| Compound | System | Theory | Remark | Last normal stress before it first gives way [GPa] |
|---|---|---|---|---|
| Pb replacing Al at the Σ7 (321)[-111] symmetrical tilt grain boundary in face-centred cubic Al | one Pb atom per 0.30 nm² of GB area, tension normal to the GB at 0 K, lateral lattice parameters fixed, 52-site bicrystal, minimum width 4.9 Å, GB spacing 14 Å | DFT (r2SCAN) | not checked against measurements | 2.2 |